Relaxed structures from a DFT study of interstitial Na at the Te core of the 30° Shockley partial in ZnTe (F-43m)

They can include metastable forms and reference structures, such as a clean host or a free molecule. Learned potentials proposed many of the starting structures, and made any amorphous part.

The defect in the dipole's cell (NaTe288Zn288, charge +2, net moment 1 μB), relaxed in r2SCAN:
577
Lattice="23.1802 -21.2111 1.0321 21.8721 21.2111 -1.1864 0 0 17.2967" pbc="T T T"
Zn 14.388 10.995 -0.463
Zn 29.388 11.074 -0.517
Te 14.418 13.66 -0.451
Te 29.392 13.705 -0.472
Te 16.913 6.576 -0.403
Te 24.447 6.626 -0.351
Zn 19.418 7.471 -0.357
Zn 26.923 7.533 -0.41
Te 19.407 10.123 -0.388
Te 26.906 10.17 -0.427
Zn 21.905 11.019 -0.378
Te 21.927 13.669 -0.353
Zn 16.933 14.532 -0.369
Zn 24.424 14.571 -0.379
Zn 24.514 3.985 -0.268
Te 24.478 17.218 -0.305
Zn 19.511 18.089 -0.264
Te 27.247 -0.443 -0.052
Zn 22.243 0.443 -0.064
Zn 29.678 0.514 -0.07
Te 19.775 -0.457 -0.028
Te 24.947 -3.968 0.129
Zn 19.916 -3.102 0.142
Te 17.439 -3.991 0.23
Zn 27.438 -3.093 0.151
Zn 14.86 0.379 0.158
Zn 17.498 -6.633 0.292
Te 32.586 -3.908 0.274
Te 15.013 -7.522 0.419
Zn 32.566 -6.601 0.361
Zn 12.499 -3.138 0.519
Zn 10.017 -6.647 0.616
Zn 35.126 -3.139 0.646
Te 10.02 -4.016 0.701
Te 40.173 -4.021 0.741
Zn 5.103 -3.083 0.829
Te 35.365 -0.45 0.943
Te 42.828 -0.464 0.901
Te 5.238 -0.428 0.941
Zn 10.186 0.456 0.926
Te 12.565 -0.591 1.031
Zn 40.364 0.447 0.957
Zn 2.764 0.469 1.017
Te 40.548 3.09 1.179
Zn 5.479 4.006 1.242
Te 10.535 3.083 1.324
Zn 35.688 4.1 1.332
Te 35.672 6.709 1.411
Zn 8.07 7.518 1.416
Zn 33.174 0.736 1.537
Te 33.179 3.294 1.596
Te 13.115 6.541 1.634
Zn 30.649 7.588 1.615
Te 30.646 10.209 1.63
Zn 13.105 3.863 1.651
Te 28.187 6.657 1.747
Zn 15.628 7.437 1.745
Te 15.639 10.101 1.708
Zn 25.652 11.047 1.743
Zn 28.154 14.589 1.707
Zn 28.225 4.026 1.821
Te 20.693 6.608 1.814
Zn 23.183 7.503 1.808
Te 23.162 10.147 1.782
Zn 18.145 10.992 1.77
Te 18.176 13.649 1.792
Te 25.663 13.689 1.773
Zn 20.681 14.545 1.814
Te 18.282 3.06 1.867
Te 25.78 3.095 1.903
Zn 20.769 3.964 1.898
Te 20.74 17.197 1.888
Zn 23.245 18.109 1.869
Te 23.517 -0.447 2.112
Te 30.974 -0.433 2.119
Zn 25.977 0.458 2.088
Zn 18.59 0.431 2.155
Te 26.142 -18.094 2.259
Zn 21.177 -17.209 2.305
Te 21.189 -3.979 2.305
Te 28.737 -3.955 2.337
Zn 23.67 -3.092 2.277
Te 16.152 -0.5 2.286
Te 21.244 -14.566 2.389
Te 28.735 -14.554 2.368
Zn 23.744 -13.671 2.359
Te 23.771 -11.023 2.395
Zn 18.786 -10.148 2.449
Zn 26.271 -10.14 2.399
Te 18.761 -7.51 2.444
Te 26.27 -7.486 2.379
Zn 21.248 -6.624 2.381
Zn 28.772 -6.619 2.419
Zn 16.197 -3.152 2.416
Zn 31.247 -3.11 2.385
Zn 16.307 -13.661 2.485
Te 16.294 -11.036 2.533
Te 31.287 -11.031 2.469
Te 33.824 -7.498 2.548
Zn 33.8 -10.175 2.589
Zn 13.779 -6.698 2.622
Te 13.749 -4.084 2.646
Zn 11.275 -10.15 2.698
Zn 36.346 -6.669 2.737
Te 11.269 -7.525 2.755
Te 36.399 -3.998 2.811
Zn 8.818 -3.1 2.895
Zn 38.935 -3.132 2.907
Te 6.319 -3.981 2.974
Te 8.901 -0.445 3.044
Te 39.095 -0.469 3.102
Zn 6.45 0.476 3.135
Zn 36.666 0.505 3.129
Zn 44.083 0.454 3.071
Te 1.502 -0.445 3.164
Te 6.723 3.117 3.404
Zn 39.351 4.008 3.356
Te 36.845 3.125 3.466
Zn 9.262 3.972 3.49
Te 9.323 6.626 3.585
Zn 34.422 7.573 3.597
Te 11.874 10.125 3.735
Zn 31.884 4.132 3.779
Te 31.918 6.735 3.761
Zn 11.852 7.452 3.773
Zn 29.385 11.067 3.807
Te 14.454 2.997 3.867
Te 16.912 6.57 3.919
Zn 26.923 7.531 3.914
Te 19.404 10.12 3.936
Te 26.903 10.166 3.897
Zn 14.385 10.992 3.859
Zn 21.902 11.017 3.946
Te 14.417 13.658 3.872
Te 29.386 13.695 3.852
Zn 24.418 14.568 3.945
Te 29.487 3.129 3.989
Zn 16.959 3.914 3.994
Te 24.448 6.627 3.972
Zn 19.413 7.468 3.967
Te 21.922 13.666 3.971
Zn 16.931 14.531 3.954
Te 24.466 17.214 4.019
Te 22.05 3.083 4.076
Zn 24.518 3.988 4.056
Zn 19.507 18.089 4.059
Te 19.837 -0.463 4.318
Te 27.246 -0.443 4.273
Zn 22.288 0.448 4.272
Zn 29.677 0.512 4.254
Zn 24.902 -17.201 4.429
Zn 14.775 0.391 4.37
Te 22.396 -18.109 4.455
Te 24.982 -14.554 4.514
Zn 27.489 -13.667 4.531
Te 22.506 -7.498 4.545
Zn 25 -6.619 4.533
Te 24.946 -3.967 4.454
Zn 19.939 -3.108 4.469
Zn 27.437 -3.093 4.475
Te 17.519 -14.569 4.633
Zn 20.015 -13.675 4.562
Te 20.026 -11.033 4.604
Te 27.527 -11.012 4.564
Zn 22.521 -10.145 4.56
Zn 30.036 -10.141 4.623
Te 30.053 -7.474 4.597
Zn 17.515 -6.652 4.621
Te 17.471 -4.014 4.566
Te 32.585 -3.907 4.598
Zn 15.05 -10.197 4.719
Te 15.043 -7.578 4.748
Zn 32.565 -6.6 4.686
Te 12.536 -11.019 4.838
Zn 12.515 -3.237 4.838
Zn 10.013 -6.665 4.939
Te 10.012 -4.038 5.026
Zn 35.126 -3.138 4.97
Te 40.17 -4.022 5.064
Zn 5.089 -3.087 5.153
Te 12.498 -0.648 5.161
Te 42.825 -0.464 5.22
Zn 10.128 0.453 5.233
Te 35.366 -0.45 5.269
Te 5.188 -0.432 5.271
Zn 40.362 0.448 5.279
Zn 2.727 0.472 5.343
Te 40.546 3.091 5.504
Te 10.545 3.063 5.649
Zn 5.471 4.009 5.569
Zn 35.688 4.097 5.658
Te 35.672 6.705 5.737
Zn 8.07 7.513 5.744
Zn 33.175 0.734 5.864
Te 33.179 3.292 5.922
Zn 30.649 7.584 5.939
Zn 13.122 3.85 5.965
Te 13.116 6.532 5.955
Te 15.637 10.1 6.03
Te 30.645 10.204 5.954
Zn 28.149 14.585 6.028
Zn 28.226 4.025 6.146
Te 20.693 6.607 6.136
Te 28.187 6.655 6.072
Zn 15.626 7.435 6.062
Zn 23.182 7.502 6.131
Te 23.16 10.145 6.106
Zn 18.143 10.991 6.093
Zn 25.65 11.044 6.066
Te 18.173 13.648 6.116
Te 25.659 13.686 6.097
Zn 20.677 14.544 6.138
Te 18.283 3.06 6.182
Te 25.781 3.094 6.229
Zn 20.767 3.962 6.218
Te 20.733 17.195 6.212
Zn 23.236 18.107 6.193
Te 30.973 -0.433 6.445
Zn 25.988 0.459 6.421
Te 16.135 -0.492 6.526
Te 23.531 -0.448 6.454
Zn 18.572 0.428 6.454
Te 26.132 -18.093 6.585
Zn 21.174 -17.208 6.628
Te 21.197 -3.982 6.639
Zn 23.677 -3.093 6.606
Te 21.242 -14.565 6.714
Te 28.732 -14.552 6.693
Zn 23.742 -13.67 6.682
Te 23.769 -11.021 6.72
Zn 26.269 -10.139 6.723
Te 26.268 -7.485 6.704
Zn 21.253 -6.626 6.711
Zn 28.77 -6.619 6.744
Te 28.736 -3.954 6.662
Zn 16.205 -3.136 6.723
Zn 31.246 -3.11 6.71
Zn 16.31 -13.67 6.816
Te 31.287 -11.035 6.795
Zn 18.788 -10.153 6.779
Te 18.768 -7.516 6.78
Te 16.299 -11.047 6.872
Zn 33.801 -10.179 6.91
Te 33.824 -7.501 6.871
Zn 13.792 -6.751 6.928
Te 13.784 -4.146 6.944
Zn 11.275 -10.16 7.021
Te 11.271 -7.538 7.076
Zn 36.346 -6.67 7.06
Te 36.399 -3.999 7.135
Zn 8.804 -3.095 7.21
Zn 38.936 -3.132 7.231
Te 6.309 -3.987 7.293
Te 39.099 -0.469 7.428
Te 8.844 -0.444 7.355
Zn 6.407 0.481 7.449
Zn 44.066 0.454 7.397
Te 1.48 -0.446 7.491
Zn 36.669 0.504 7.455
Te 6.719 3.116 7.727
Zn 39.352 4.007 7.684
Te 36.846 3.124 7.793
Zn 9.273 3.948 7.805
Te 9.325 6.609 7.911
Zn 34.423 7.574 7.922
Zn 31.884 4.132 8.104
Te 31.918 6.736 8.086
Zn 11.851 7.447 8.088
Te 11.874 10.122 8.057
Zn 29.385 11.067 8.13
Te 14.48 3.012 8.191
Te 16.918 6.582 8.24
Zn 26.923 7.53 8.238
Te 26.903 10.166 8.221
Zn 14.384 10.991 8.181
Te 14.417 13.657 8.196
Te 29.387 13.696 8.172
Te 29.487 3.129 8.315
Zn 16.976 3.929 8.31
Te 24.447 6.625 8.296
Zn 19.418 7.474 8.289
Te 19.406 10.124 8.26
Zn 21.904 11.018 8.27
Te 21.921 13.666 8.295
Zn 16.93 14.53 8.278
Zn 24.416 14.566 8.268
Te 24.46 17.212 8.341
Te 22.045 3.083 8.399
Zn 24.515 3.986 8.379
Zn 19.508 18.089 8.386
Te 19.808 -0.459 8.637
Te 27.249 -0.443 8.606
Zn 14.843 0.401 8.645
Zn 22.266 0.447 8.597
Zn 29.679 0.512 8.584
Te 12.467 -0.655 8.658
Te 22.39 -18.109 8.779
Zn 24.894 -17.199 8.753
Te 24.979 -14.552 8.839
Te 24.948 -3.968 8.784
Zn 19.934 -3.102 8.794
Zn 27.438 -3.093 8.802
Zn 20.016 -13.675 8.89
Zn 27.486 -13.666 8.854
Te 20.026 -11.033 8.935
Te 27.526 -11.011 8.888
Zn 22.521 -10.145 8.887
Zn 30.036 -10.142 8.946
Te 22.507 -7.498 8.876
Te 30.053 -7.474 8.92
Zn 17.51 -6.643 8.946
Zn 25.001 -6.619 8.861
Te 17.464 -4.003 8.885
Te 32.586 -3.908 8.922
Te 17.519 -14.57 8.966
Zn 32.565 -6.6 9.009
Zn 15.049 -10.192 9.052
Te 15.04 -7.572 9.085
Zn 12.52 -3.223 9.091
Te 12.536 -11.018 9.165
Zn 10.014 -6.661 9.255
Te 10.016 -4.033 9.334
Zn 35.126 -3.139 9.294
Te 40.17 -4.022 9.39
Zn 5.081 -3.092 9.47
Zn 10.22 0.422 9.51
Te 35.366 -0.451 9.593
Te 42.828 -0.464 9.554
Te 5.158 -0.436 9.586
Zn 40.364 0.446 9.608
Zn 2.703 0.474 9.667
Te 40.547 3.088 9.83
Zn 5.465 4.011 9.884
Te 10.576 3.037 9.966
Zn 35.689 4.099 9.983
Te 35.673 6.709 10.063
Zn 8.07 7.51 10.061
Zn 33.177 0.737 10.191
Te 33.18 3.295 10.247
Zn 13.137 3.86 10.281
Te 13.12 6.538 10.275
Zn 30.649 7.588 10.263
Te 30.646 10.209 10.278
Zn 28.149 14.582 10.348
Te 28.187 6.656 10.396
Zn 15.63 7.441 10.382
Te 15.639 10.104 10.354
Te 23.161 10.145 10.43
Zn 18.146 10.994 10.418
Zn 25.65 11.043 10.39
Te 18.175 13.651 10.441
Te 25.659 13.685 10.419
Te 18.28 3.066 10.506
Zn 20.766 3.963 10.542
Zn 28.224 4.026 10.47
Te 20.694 6.608 10.46
Zn 23.183 7.502 10.456
Zn 20.68 14.545 10.464
Te 20.738 17.197 10.539
Zn 23.242 18.109 10.521
Te 25.778 3.095 10.553
Zn 25.974 0.459 10.747
Te 16.078 -0.48 10.838
Te 23.512 -0.446 10.78
Te 30.977 -0.433 10.771
Zn 18.531 0.431 10.768
Te 26.127 -18.092 10.907
Zn 23.67 -3.091 10.933
Zn 21.174 -17.209 10.955
Te 21.243 -14.567 11.041
Te 28.73 -14.551 11.016
Zn 23.743 -13.671 11.009
Te 23.771 -11.023 11.046
Zn 26.27 -10.14 11.048
Te 26.27 -7.486 11.029
Zn 21.248 -6.622 11.037
Te 21.188 -3.977 10.967
Te 28.738 -3.954 10.987
Zn 16.188 -3.126 11.033
Zn 31.247 -3.11 11.034
Zn 16.308 -13.659 11.146
Te 31.288 -11.038 11.118
Zn 18.785 -10.144 11.106
Te 18.76 -7.505 11.109
Zn 28.772 -6.618 11.068
Te 16.295 -11.034 11.208
Zn 33.8 -10.178 11.23
Te 33.824 -7.501 11.194
Zn 13.775 -6.687 11.24
Te 13.745 -4.07 11.249
Zn 11.276 -10.149 11.343
Te 11.269 -7.524 11.397
Zn 36.346 -6.671 11.384
Te 36.399 -3.999 11.459
Zn 8.802 -3.119 11.521
Te 6.304 -3.99 11.611
Zn 38.935 -3.133 11.556
Te 8.825 -0.457 11.592
Zn 6.39 0.483 11.742
Zn 44.079 0.452 11.731
Te 39.096 -0.47 11.754
Te 1.497 -0.446 11.834
Zn 36.668 0.505 11.78
Te 6.718 3.115 12.043
Zn 39.352 4.008 12.009
Te 36.846 3.125 12.117
Zn 9.265 3.947 12.08
Te 9.325 6.605 12.23
Zn 34.424 7.583 12.246
Zn 31.884 4.136 12.428
Te 31.92 6.741 12.41
Zn 11.848 7.456 12.399
Te 11.873 10.127 12.38
Te 14.481 3.028 12.52
Te 26.904 10.168 12.545
Zn 14.386 10.992 12.505
Zn 29.386 11.071 12.454
Te 14.417 13.658 12.521
Te 29.387 13.701 12.496
Te 29.487 3.132 12.639
Zn 16.982 3.939 12.635
Te 16.92 6.589 12.563
Te 24.446 6.625 12.621
Zn 19.423 7.477 12.613
Zn 26.922 7.531 12.563
Te 19.409 10.127 12.584
Zn 21.907 11.021 12.594
Te 21.927 13.67 12.62
Zn 16.932 14.531 12.603
Zn 24.424 14.57 12.594
Te 22.041 3.082 12.723
Zn 24.513 3.984 12.704
Te 24.475 17.217 12.668
Zn 19.51 18.088 12.711
Te 12.386 -0.606 12.846
Te 27.247 -0.443 12.926
Zn 22.234 0.444 12.921
Zn 29.678 0.514 12.906
Te 19.763 -0.454 12.961
Zn 14.776 0.399 12.955
Te 22.394 -18.111 13.105
Zn 24.898 -17.201 13.079
Te 24.947 -3.968 13.107
Zn 19.916 -3.097 13.118
Zn 27.438 -3.093 13.126
Te 24.982 -14.554 13.164
Zn 20.017 -13.674 13.214
Zn 27.487 -13.667 13.179
Te 27.528 -11.012 13.213
Zn 22.522 -10.145 13.211
Te 22.508 -7.498 13.198
Te 30.055 -7.474 13.244
Zn 25.001 -6.619 13.184
Te 17.437 -3.982 13.212
Te 32.587 -3.909 13.247
Te 17.52 -14.569 13.289
Te 20.027 -11.032 13.257
Zn 30.036 -10.141 13.267
Zn 17.495 -6.625 13.271
Zn 32.566 -6.601 13.333
Zn 15.037 -10.148 13.378
Te 15.012 -7.518 13.411
Zn 12.488 -3.134 13.42
Te 12.535 -11.006 13.489
Zn 10.012 -6.653 13.577
Zn 35.127 -3.139 13.619
Te 10.011 -4.022 13.656
Te 40.172 -4.022 13.715
Zn 10.108 0.421 13.722
Zn 5.099 -3.087 13.798
Te 35.366 -0.45 13.917
Te 42.828 -0.465 13.88
Te 5.226 -0.431 13.93
Zn 40.364 0.446 13.933
Zn 2.755 0.468 14.002
Te 40.549 3.088 14.153
Zn 5.475 4.01 14.213
Te 10.557 3.065 14.292
Zn 35.689 4.102 14.306
Te 35.673 6.712 14.385
Zn 8.07 7.515 14.381
Zn 33.176 0.738 14.512
Te 33.18 3.296 14.57
Zn 13.14 3.941 14.577
Te 13.118 6.581 14.604
Zn 30.65 7.593 14.587
Te 30.648 10.215 14.603
Te 28.188 6.659 14.72
Zn 15.645 7.448 14.711
Te 15.642 10.109 14.68
Zn 18.149 10.997 14.742
Zn 25.653 11.048 14.715
Te 25.668 13.692 14.745
Zn 28.159 14.593 14.677
Te 18.278 3.065 14.828
Zn 28.224 4.028 14.794
Te 20.692 6.607 14.786
Zn 23.182 7.503 14.781
Te 23.163 10.147 14.755
Te 18.178 13.653 14.765
Zn 20.683 14.547 14.788
Zn 23.248 18.108 14.845
Te 25.778 3.095 14.877
Zn 20.769 3.962 14.869
Te 20.743 17.198 14.862
Te 23.51 -0.448 15.091
Te 30.976 -0.433 15.093
Zn 18.486 0.431 15.105
Zn 25.972 0.459 15.065
Te 26.139 -18.094 15.231
Te 16.004 -0.462 15.198
Zn 21.176 -17.21 15.279
Te 28.733 -14.552 15.34
Zn 23.744 -13.671 15.333
Te 21.183 -3.976 15.283
Te 28.738 -3.955 15.31
Zn 23.666 -3.092 15.253
Te 21.245 -14.567 15.363
Te 23.772 -11.023 15.369
Te 31.288 -11.034 15.439
Zn 18.785 -10.142 15.425
Zn 26.272 -10.14 15.372
Te 18.757 -7.503 15.422
Te 26.271 -7.486 15.352
Zn 21.246 -6.622 15.357
Zn 28.773 -6.619 15.392
Zn 16.168 -3.112 15.371
Zn 31.248 -3.11 15.358
Zn 16.306 -13.653 15.463
Te 16.292 -11.026 15.518
Te 33.824 -7.5 15.519
Zn 33.801 -10.178 15.557
Zn 13.751 -6.626 15.58
Te 13.7 -3.989 15.595
Na 12.464 0.722 15.595
Zn 11.277 -10.138 15.669
Te 11.263 -7.511 15.724
Zn 36.347 -6.67 15.709
Te 36.399 -3.999 15.783
Te 6.326 -3.976 15.942
Zn 8.828 -3.101 15.855
Zn 38.936 -3.133 15.88
Te 8.98 -0.438 15.979
Te 39.095 -0.47 16.077
Te 1.505 -0.446 16.15
Zn 6.501 0.477 16.09
Zn 36.667 0.505 16.102
Zn 44.086 0.453 16.05
Zn 39.352 4.008 16.329
Te 6.734 3.119 16.369
Te 36.846 3.126 16.439
Zn 9.268 3.978 16.449
Te 9.325 6.63 16.553
Zn 34.424 7.583 16.569
Te 31.92 6.74 16.733
Te 11.874 10.132 16.709
Zn 31.884 4.136 16.751
Zn 11.848 7.463 16.754
Te 14.466 3.017 16.854
Te 22.043 3.082 17.049
Te 29.487 3.131 16.962
Zn 16.999 3.926 16.963
Te 22.398 -18.11 17.428
Zn 24.904 -17.202 17.403
Te 24.984 -14.555 17.488
Zn 20.017 -13.674 17.535
Zn 27.489 -13.667 17.504
Te 27.529 -11.013 17.537
Zn 22.522 -10.145 17.532
Te 22.508 -7.498 17.517
Zn 25.001 -6.619 17.506
Te 17.52 -14.569 17.605
Te 20.027 -11.032 17.576
Zn 30.037 -10.141 17.593
Te 30.054 -7.474 17.568
Zn 15.037 -10.151 17.689
Te 12.535 -11.007 17.811
